Simulation summary

KTaF6 in Fm-3m; DFT (LDA) (remark: doubtful); CBM effective mass: 6.87 mₑ
YAl$_2$ in No. 191, biaxial ε$_∥$ = -1%, (0001) plane; DFT-HSE06 (remark: doubtful); strain energy: 2.563 meV per atom